Computed values

Mg on C's site in 3C-SiC (F-43m) was studied in r²SCAN (remark: this charge state isn't settled), where its distance from the Mg atom to its nearest neighbour, C (charge +4) equals 2.15 Å, its displacement of the Mg atom from the lattice site (charge +4) equals 1.28 Å, its distance from the Mg atom to its nearest neighbour, C (charge +3) equals 2.15 Å, its displacement of the Mg atom from the lattice site (charge +3) equals 1.25 Å, its distance from the Mg atom to its nearest neighbour, C (charge +1) equals 2.16 Å and its displacement of the Mg atom from the lattice site (charge +1) equals 1.25 Å.

Interstitial Mg in C (Fd-3m) was studied in r²SCAN, where its distance from the Mg atom to its nearest neighbour, C (charge +1) equals 1.72 Å and its distance from the Mg atom to its nearest neighbour, C (charge 0) equals 1.71 Å.